Crystal  Symmetry  Case  Method  Theoretical band gap [eV]  experimental value
LiNbO3-type zinc tin trioxide  -  uniaxially strained by +0.75% along [0001]  DD-r2SCANH  4.09  unstrained ZnSnO3 (R3c): band gap = 3.4 eV
orthorhombic Al₂STe₂  Imm2  at the lattice parameters of Ga₂STe₂  DD-r2SCANH  3.57  -
YSF  Pnma  -  HSE06  4.17  -
Sc3RhAl3Si2  P-62m  -  rSCAN  0.00  -
cubic Hf3N4  I-43d  -1.5% uniaxial strain along [110]  GW (G₀W₀@r2SCAN)  1.59  unstrained Hf3N4 (cubic (c-Hf3N4), I-43d): band gap = 1.8 eV
rhombohedral NaK₄NBr₂  R-3m  -  HSE06  0.00  -
ZnHfN2  P3m1  at 20 GPa  QSGW  3.73  -
monoclinic AgCd₂GaSe₃S  Cm  -  PBEsol  0.46  -
PbGe2SeTe2  P3m1  -  HISS  1.08  -
rhombohedral LiScSn₂O₆  R3  uniaxially strained by +2.4% along [0001]  HSE06  4.25  -
Be2Al2Si2P5N  P1  -3.6% uniaxial strain along [100], other dimensions held  PBEsol  0.51  -
orthorhombic TiZrGe  Pmm2  -  TASK  0.00  -
GaAlN2  Pmmn  +4.5% shear strain between [010] and [001]  WC  1.89  -
monoclinic SrCaO₄  C2/m  -  evGW0@r2SCAN  5.88  -
tetragonal MgPdZn₂  P4/mmm  -  vdW-DF-cx  0.00  -
AgCu4Sn  F-43m  -  vdW-DF-cx  0.00  -
orthorhombic WGa₂  Cmcm  at the lattice parameters of WAl₂  HSE06  0.00  -
monoclinic Cu₂MnSnTeSe₃  Cm  -  r2SCAN  0.00  -
rhombohedral C₅N₄  R3c  P = 1.5 GPa  PBEsol+D3(BJ)  5.17  -
tetragonal Ag₂CdGeS₄  I-42m  -  ωB97X  6.13  Ag2CdGeS4 (orthorhombic, Pna2_1, Pna21): band gap = 2.32 eV
trigonal Al₃AsSb₂  P3m1  P = 0.5 GPa  WC  0.39  -
tetragonal PbAl₂S₄  I422  -  GW (G₀W₀@HSE06)  3.19  -
tetragonal Al₂GeSe  I-42d  -  HSE06  1.85  -
tetragonal In₂SSe₂  I4₁md  -  r2SCAN+rVV10  1.82  -